Calculated properties

[r2SCAN+U] LaAgMgFeO6 in Pc: occupation n_3d per Fe atom = 5.6, VBM-referenced center of mass of the occupied Fe 3d partial DOS = -5.43 eV, occupation n_2p per O atom = 5.0, VBM-referenced center of mass of the occupied O 2p partial DOS = -2.40 eV
[r2SCAN] La3MgAl8 in R3m: occupation n_5d per La atom = 2.5, EF-referenced center of mass of the occupied La 5d partial DOS = -2.11 eV, occupation n_4f per La atom = 0.2, EF-referenced center of mass of the occupied La 4f partial DOS = -1.35 eV, occupation n_3p per Al atom = 2.2, EF-referenced center of mass of the occupied Al 3p partial DOS = -3.02 eV